Simulation summary

r2SCAN gives Fe12CN2(11-2) surface (space group C2/c, No. 15) a γ_surf of 2.1 J/m^2.
r2SCAN gives BaLaPd4GeSi3(001) surface (space group P4/mmm, No. 123) (another cut) a γ_surf of 0.9 J/m^2.